Computed values

At the DFT-HSE06 level, a Ga-site vacancy complexed with a Zn-for-Ga substitution in zinc-blende gallium arsenide (spin-polarized, total moment 0 μB at charge state -2 and 1 μB at charge state -3) (remark: the same atoms are lower as another defect; the spin is unsure; the pair isn't bound at some charges) shows a trap level Et − Ev (2-/3-) of 0.72 eV and a trap depth Ec − Et (2-/3-) of 0.63 eV.

At the ωB97M-V/SMD//B3LYP-D4 level, the second transition state in the aqueous oxidation of the Si-C bond of Si(OSiH3)2(OH)-CH3 (a cluster model of a low-k organosilicate) by HO2⁻ (3 further explicit waters, etchant at 1 mol/L, multistep oxidation; at this point: C-O forms, Si-C breaks, O-O breaks and H transfer) (remark: probably too high, as this functional overestimates saddles with a long O-O bond) shows a Si(central)–C(leaving) Wiberg index of 0.46, an IAO partial charge of the central Si of 1.81 e and a leaving C atom charge (IAO) of -0.76 e.

According to ωB97M-V//ωB97X-D3(BJ), the gas-phase ligand exchange SiH3N(CH3)2 + Si(CH3)3(N(CH3)2) → SiH2(N(CH3)2)2 + SiH(CH3)3 has a κ_Eckart (highest TS, 100 °C) of 1, a κ_Eckart (highest TS, 200 °C) of 1, a κ_Eckart (highest TS, 300 °C) of 1 and a κ_Eckart (highest TS, 400 °C) of 1.

According to HISS, a Si-on-N antisite defect complexed with a B-for-Si substitution in beta-silicon nitride (N site type: 3 × Si at mean 1.73 Å, spin polarization 0 μB at q = +2 and 1 μB at q = +1) (remark: such values missed their lab check) has a vertical photoluminescence energy for electron capture at charge +2 of 2.87 eV, an optical ionization energy (vertical) for electron detrapping from charge +1 of 6.04 eV, an Eem^vert (h⁺ capture, initial q = +1) of 0.58 eV and an E_opt (vertical), hole photoionization to the valence band from charge +2 of 3.76 eV.

According to DD-PBE0 on HSE06 geometries, S on N's site next to a vacancy of N in wurtzite AlN (space group P63mc) (charge +1, spin 1/2, about C1 symmetry, nucleus: Al with 2 N at 1.87 to 1.88 Å and 1 S at 2.27 Å, with the most spin) has an e²qQ/h of ²⁷Al of 10.1 MHz and a N↑ − N↓ in the atom's Voronoi cell of 0.206 electrons.

According to r²SCAN+rVV10 on rescaled rev-vdW-DF2 geometries, interstitial fluorine in the subsurface region of stepped Rh(211) (adsorbate density 5.6 F nm⁻² (4/cell), lowest-energy subsurface position of the weakest-bound atom for depths down to 2.15 Å, remaining adsorbates on the surface) (remark: the same calculation in rev-vdW-DF2 missed its lab check on pure metals; the slab may have a lower magnetic state; metastable, as a structure with a displaced host atom lies lower) has an E_rel with respect to F_ads of 4.34 eV.

According to r²SCAN with a full core hole, an O atom (neighbours Ga at 1.83 Å (which has 4 O), Ga at 1.83 Å (4 O), Zn at 2.00 Å (5 O)) in amorphous Ga-Zn oxide (Ga:Zn = 1:2) (defect-free, quenched sample 4, 1 eV broadening, energy scale calibrated to ZnO's measured peak) (remark: not checked against measurements; a learned potential made the glass) has an O K-edge absorption cross section at the 1st of 2 peaks of 1.21 Mb and a peak absorption cross section at the oxygen K edge (2nd peak out of 2) of 0.51 Mb.

According to rev-vdW-DF2, a 3-layer stack of MoSi2N4 in AbBcBbA CaAbAaC AcCbCcA stacking (stacking listed bottom to top, anions in uppercase) (remark: not checked against measurements; this method probably binds layers somewhat too strongly) has an interlayer binding energy per interface of 24.17 meV/Å^2.